Calculated properties

- Sc6Sn2N in Fm-3m, No. 225: SevenNet-0 (machine-learned potential) aggregate compressional wave velocity VP 4.593 km/s, vt (polycrystal) 1.658 km/s, θD^el 206.1 K
- Sr6Sb2AsBr3 in C2/m, No. 12: PBEsol aggregate compressional wave velocity VP 3.239 km/s, vt (polycrystal) 1.853 km/s, θD^el 188.7 K
- LiTiRuP in F-43m, No. 216: PET-OMat-S+D3(BJ) (machine-learned potential) aggregate compressional wave velocity VP 6.846 km/s, vt (polycrystal) 3.753 km/s, θD^el 540.5 K
- Ba2InAsO6 in Fm-3m, No. 225: SevenNet-0 (machine-learned potential) aggregate compressional wave velocity VP 5.822 km/s, vt (polycrystal) 3.319 km/s, θD^el 457.8 K
- Ta4CuAg3Al4 in P2/m, No. 10: PBEsol aggregate compressional wave velocity VP 5.267 km/s, vt (polycrystal) 2.974 km/s, θD^el 394.5 K
- Ga5Al3Sb4As4 in Amm2: PET-OMAD-S (machine-learned potential) aggregate compressional wave velocity VP 4.478 km/s, vt (polycrystal) 2.567 km/s, θD^el 287.8 K
- BeCu2BrCl3 in Cm, No. 8: PBEsol aggregate compressional wave velocity VP 3.671 km/s, vt (polycrystal) 1.903 km/s, θD^el 232.6 K
- Au3TaSe4 in P-43m, No. 215: PET-OMAD-S (machine-learned potential) aggregate compressional wave velocity VP 2.668 km/s, vt (polycrystal) 1.461 km/s, θD^el 160.4 K
- CsCl-type ruthenium monosilicide in Pm-3m, No. 221: PET-OMAD-S (machine-learned potential) aggregate compressional wave velocity VP 6.784 km/s, vt (polycrystal) 3.610 km/s, θD^el 520.1 K
- AlInWO6 in P312, No. 149: HSE12+SOC aggregate compressional wave velocity VP 7.670 km/s, vt (polycrystal) 4.353 km/s, θD^el 661.0 K
- SrCa3N4H2 in P1, No. 1: PBEsol aggregate compressional wave velocity VP 5.496 km/s, vt (polycrystal) 3.080 km/s, θD^el 412.7 K
- AgRuGa in Pmmm, No. 47: SOGGA aggregate compressional wave velocity VP 4.822 km/s, vt (polycrystal) 2.405 km/s, θD^el 308.8 K
- Lu2Rh2Sb in Immm, No. 71: PBEsol aggregate compressional wave velocity VP 3.991 km/s, vt (polycrystal) 1.864 km/s, θD^el 231.3 K
- TiMnRhPb in F-43m, No. 216: PET-OMat-S (machine-learned potential) aggregate compressional wave velocity VP 4.797 km/s, vt (polycrystal) 2.394 km/s, θD^el 319.4 K
- W2IrPt in Cmmm, No. 65: PBEsol aggregate compressional wave velocity VP 5.354 km/s, vt (polycrystal) 3.030 km/s, θD^el 407.9 K
- RuPt7 in Fm-3m, No. 225: PET-OMAD-S (machine-learned potential) aggregate compressional wave velocity VP 4.319 km/s, vt (polycrystal) 1.954 km/s, θD^el 267.3 K
- YPdAg4 in F-43m, No. 216: MACE-MPA-0 (machine-learned potential) aggregate compressional wave velocity VP 3.605 km/s, vt (polycrystal) 1.389 km/s, θD^el 174.2 K
- K2NaAu3C6 in C2/m, No. 12: PBEsol aggregate compressional wave velocity VP 3.708 km/s, vt (polycrystal) 2.022 km/s, θD^el 241.6 K
- Mg2PbSeS2 in C2/m: PBEsol aggregate compressional wave velocity VP 4.695 km/s, vt (polycrystal) 2.658 km/s, θD^el 318.9 K
- Cs2Rb2BeAsP in R3m, No. 160: BEEF-vdW aggregate compressional wave velocity VP 2.533 km/s, vt (polycrystal) 1.300 km/s, θD^el 124.8 K
- Al4PAs2Sb in Pmm2: r2SCAN aggregate compressional wave velocity VP 6.025 km/s, vt (polycrystal) 3.459 km/s, θD^el 398.0 K
- ScAuIn in F-43m: PET-OMAD-S (machine-learned potential) aggregate compressional wave velocity VP 3.740 km/s, vt (polycrystal) 1.714 km/s, θD^el 204.0 K
- In3GaAl2As6 in Pmm2, No. 25: r2SCAN aggregate compressional wave velocity VP 4.794 km/s, vt (polycrystal) 2.699 km/s, θD^el 303.7 K
- YMgPt2Sb2 in P-4m2, No. 115: PBEsol aggregate compressional wave velocity VP 4.217 km/s, vt (polycrystal) 2.221 km/s, θD^el 263.6 K